{"compound": "Li2SnO3", "space_group": "Cmmm, #65", "system": "-1.2% [100] uniaxial strain", "method": "LDA", "remark": "without LO-TO splitting", "highest-frequency Γ mode without LO–TO splitting [cm-1]": 650}
{"compound": "L12 Pt3Pd", "system": "cell parameters taken from Pt3Ag", "method": "r2SCAN", "remark": "without LO-TO splitting", "highest-frequency Γ mode without LO–TO splitting [cm-1]": 188}
{"compound": "AlCu", "space_group": "P6/mmm, #191", "system": "+1.2% [1-100] uniaxial strain", "method": "PBEsol", "remark": "doubtful: the k-mesh, or the interpolation on it, may be too coarse; without LO-TO splitting", "highest-frequency Γ mode without LO–TO splitting [cm-1]": 360}
{"compound": "Ga2S2Se", "space_group": "Cc", "system": "-1% biaxial strain in the (001) plane", "method": "r2SCAN", "remark": "without LO-TO splitting", "highest-frequency Γ mode without LO–TO splitting [cm-1]": 400}
{"compound": "TaW3", "space_group": "Immm, #71", "system": "biaxial ε_∥ = +2%, (001) plane", "method": "PET-OMAD-S (machine-learned potential)", "remark": "without LO-TO splitting", "highest-frequency Γ mode without LO–TO splitting [cm-1]": 205}
{"compound": "MgLaLuSiO6", "space_group": "R3, #146", "method": "r2SCAN+D4", "remark": "without LO-TO splitting", "highest-frequency Γ mode without LO–TO splitting [cm-1]": 771}
{"compound": "LaIrNi", "space_group": "Imma, #74", "method": "HSE06", "remark": "without LO-TO splitting", "highest-frequency Γ mode without LO–TO splitting [cm-1]": 227}
{"compound": "ScPd", "space_group": "Pm-3m", "method": "PET-OMAD-S (machine-learned potential)", "remark": "without LO-TO splitting", "highest-frequency Γ mode without LO–TO splitting [cm-1]": 168}
{"compound": "WSe3", "space_group": "Pm-3m, #221", "system": "biaxial ε_∥ = +1.6%, (001) plane", "method": "SOGGA11", "remark": "doubtful: the k-mesh, or the interpolation on it, may be too coarse; without LO-TO splitting", "highest-frequency Γ mode without LO–TO splitting [cm-1]": 224}
{"compound": "FeCo2Pt", "space_group": "P4/mmm, #123", "method": "HSE06", "remark": "without LO-TO splitting", "highest-frequency Γ mode without LO–TO splitting [cm-1]": 244}
{"compound": "Cd3Hg2STe4", "space_group": "Imm2, #44", "method": "Stillinger-Weber (force field)", "remark": "without LO-TO splitting", "highest-frequency Γ mode without LO–TO splitting [cm-1]": 354}
{"compound": "BaAu2SiTe3Se", "space_group": "P1", "system": "-1.6% uniaxial strain along [100]", "method": "r2SCAN", "remark": "without LO-TO splitting", "highest-frequency Γ mode without LO–TO splitting [cm-1]": 386}